Computed values

Calculations on the band of the O-H stretch of OH bonded to Ru and Si (one mode per cell) at the reacting site after the step O-H* + Ru(EtCp)(dmpd) → O-Ru(EtCp)* + Hdmpd (dmpd = 2,4-dimethylpentadienyl) on α-cristobalite SiO2(101) with 4.9 single silanols per nm² (1.6 nm² cell) with rev-vdW-DF2 (remark: the product may have lower forms) yield a mean internuclear distance r of the bonds taking part in the stretch of 0.973 Å.